DFT results

CdPbAs2 [Aem2]
functional: r²SCAN
formation energy from the elements: -0.05 eV atom⁻¹

TaCr4C5 [R-3m], spins ferromagnetic
functional: BLYP
remark: doubtful: it includes the strain energy of another functional's geometry
formation energy from the elements: 0.02 eV atom⁻¹

Ga2InN4Y [I-4m2, tetragonal]
functional: r2SCAN+SOC
remark: doubtful: it includes the strain energy of another functional's geometry
formation energy from the elements: -0.47 eV atom⁻¹

CN2NbW2 [P3m1, trigonal]
functional: SevenNet-0 (machine-learned potential)
formation energy from the elements: -0.26 eV atom⁻¹

CoNi6Pt [P4/mmm, tetragonal]
functional: r²SCAN
remark: doubtful: it includes the strain energy of another functional's geometry
formation energy from the elements: -0.04 eV atom⁻¹

AsCoO6V [Cc, monoclinic]
functional: GGA-PBEsol
formation energy from the elements: -1.53 eV atom⁻¹

Ni2RuSi8Ti [P2/m, monoclinic]
functional: revTPSS
remark: doubtful: it includes the strain energy of another functional's geometry
formation energy from the elements: -0.35 eV atom⁻¹

C2Ge2Si3Ta [P3m1, trigonal]
functional: r²SCAN
formation energy from the elements: 0.23 eV atom⁻¹